Computed values

rock-salt magnesium sulphide [Fm3̄m, cubic], As_S, 1 out of 27 by PBE -> net spin magnetic moment per cell 1 μ_B, highest spin magnetic moment among all atomic sites 0.307 μ_B
Si₃GeO₈ [C2, monoclinic], Al_Si (site 1 of 2), 1 out of 12 by PW91 -> net spin magnetic moment per cell 1 μ_B, highest spin magnetic moment among all atomic sites 0.165 μ_B
Al₂PAs [R3m, rhombohedral], Asᵢ×, 28 atoms/cell by optB86b-vdW (remark: doubtful: the moment doesn't fit the electron count, so bands are partly filled on this k-mesh) -> net spin magnetic moment per cell 0.829 μ_B, highest spin magnetic moment among all atomic sites 0.144 μ_B
Al₃PAs₂ [P3m1, trigonal], Ge_P, +1.2% equibiaxial strain in (0001) ∥ cubic {111}, replacing 1 in every 4 by SCAN (remark: doubtful) -> net spin magnetic moment per cell 0.448 μ_B, highest spin magnetic moment among all atomic sites 0.039 μ_B
Ba2CaWO6 [I4/m], neutral Ca vacancy, 40-atom cell by r2SCAN -> net spin magnetic moment per cell 2 μ_B, highest spin magnetic moment among all atomic sites 0.135 μ_B
CaMgCl₄ [C2/m, monoclinic], O_Cl (next to 1 Ca and 2 Mg), 1 out of 24 by PBE+D3(BJ) -> net spin magnetic moment per cell 1 μ_B, highest spin magnetic moment among all atomic sites 0.660 μ_B
Zr₂SSe₂Te [P3m1, trigonal], Ta_Zr (6-fold site), 1 out of 8 by PBE (remark: doubtful: the moment doesn't fit the electron count, so bands are partly filled on this k-mesh) -> net spin magnetic moment per cell 0.771 μ_B, highest spin magnetic moment among all atomic sites 0.403 μ_B
willemite-II silicon nitride, V_N×, 28 atoms/cell by PBEsol -> net spin magnetic moment per cell 1 μ_B, highest spin magnetic moment among all atomic sites 0.093 μ_B
rutile stannic oxide [P4₂/mnm, tetragonal], N_O, 1 out of 32 by r²SCAN+D3(BJ)-ATM -> net spin magnetic moment per cell 1 μ_B, highest spin magnetic moment among all atomic sites 0.727 μ_B
Ge₃Si₃N₈ [P6̄, hexagonal], Nᵢ×, 28 atoms/cell by RPBE -> net spin magnetic moment per cell 1 μ_B, highest spin magnetic moment among all atomic sites 0.186 μ_B
InAlP₂ [P3m1, trigonal], Pb_In, Pb doping level: 11.1% by PBEsol (remark: doubtful) -> net spin magnetic moment per cell 0.498 μ_B, highest spin magnetic moment among all atomic sites 0.053 μ_B
rock-salt RbCl [Fm-3m], neutral Cl interstitial, 32-atom cell by AM05 (remark: doubtful) -> net spin magnetic moment per cell 1 μ_B
Ruddlesden–Popper Sr3Ti2O7 [I4/mmm], La substituting for Sr (12-fold site), 1 in 12 by RPBE (remark: doubtful: the moment doesn't fit the electron count, so bands are partly filled on this k-mesh) -> net spin magnetic moment per cell 0.553 μ_B, highest spin magnetic moment among all atomic sites 0.063 μ_B
InGa₃O₆ [Cm, monoclinic], Pb_Ga (site 2 of 3), Pb doping level: 16.7% by PBEsol (remark: doubtful) -> net spin magnetic moment per cell 0.302 μ_B, highest spin magnetic moment among all atomic sites 0.063 μ_B
GaAl₂N₃ [Cm, monoclinic], V_Ga× (site 2 of 2), 36 atoms/cell by mBJ -> net spin magnetic moment per cell 3 μ_B, highest spin magnetic moment among all atomic sites 0.516 μ_B
HfZrGe₂O₈ [C2, monoclinic], V_Ge× (site 2 of 2), 24 atoms/cell by PBE -> net spin magnetic moment per cell 4 μ_B, highest spin magnetic moment among all atomic sites 0.823 μ_B